r²SCAN on HSE06 geometries predicts that the complex formed by Hf-site La and Hf-site Ta in HfZrO4 (Pc) (polar orthorhombic phase, Hf and Zr in alternate (001) planes, charge -1, spin 1/2, about C1 symmetry, nucleus: Ta with 7 O at 1.97 to 2.32 Å, part of the defect and with the most spin) (remark: transition-metal guests' couplings missed their lab check; the orbital term is left out, and may be large; the isotropic part lacks core polarization; in a test radical the isotropic part was over 25% off the all-electron value) has a tantalum-181 axial hyperfine constant (A∥ − a)/2 of -59.7 MHz.
DFT-HSE06 gives Ta on Al's site in α-Al2O3 (R-3c) (charge -3, spin 1/2, about C1 symmetry, nucleus: Ta with 6 O at 2.10 to 2.24 Å, part of the defect and with the most spin) (remark: transition-metal guests' couplings missed their lab check; this charge is never the stable one; the orbital term is left out, and may be large; the isotropic part lacks core polarization; in a test radical the isotropic part was over 25% off the all-electron value) a tantalum-181 axial hyperfine constant (A∥ − a)/2 of -52.2 MHz.